Computed values

C20H16 (No. 2) by r2SCAN+rVV10 shifted to the HSE06 gap => n(589 nm) at 27° from the a axis 1.80, refractive index at 589 nm in a direction 42° from the b axis 1.89, principal index of refraction at λ = 589 nm with vibration direction 27° from c 2.18